Q: What does r²SCAN+rVV10 give for KInGeTe<sub>4</sub> (space group I222, No. 23)?
A: The E<sub>form</sub> is -0.51 eV atom⁻¹.

Q: What does r²SCAN+rVV10 give for YAuO<sub>2</sub> (space group P6<sub>3</sub>/mmc, No. 194)?
A: The E<sub>form</sub> is -2.46 eV atom⁻¹.

Task: estimate the r2SCAN result for Na2BeB2O5 (space group C2).
Answer: E<sub>form</sub> -2.50 eV atom⁻¹

Q: What does r²SCAN+rVV10 give for K<sub>2</sub>SbO<sub>2</sub>(PO<sub>4</sub>) (space group Pnma, No. 62)?
A: The E<sub>form</sub> is -2.20 eV atom⁻¹.

Q: What does r²SCAN+rVV10 give for ThGaBi (space group Cmcm, No. 63)?
A: The E<sub>form</sub> is -0.41 eV atom⁻¹.

Q: What does r2SCAN give for CaAl<sub>2</sub>Sb<sub>2</sub>O<sub>7</sub> (space group R32, No. 155)?
A: The E<sub>form</sub> is -2.51 eV atom⁻¹.

Task: estimate the PBE0 result for RbNaMg<sub>2</sub>F<sub>6</sub> (space group P4mm, No. 99).
Answer: E<sub>form</sub> -3.36 eV atom⁻¹

Task: estimate the r²SCAN+rVV10 result for HgPt<sub>2</sub>Te<sub>2</sub> (space group R-3m, No. 166).
Answer: E<sub>form</sub> -0.20 eV atom⁻¹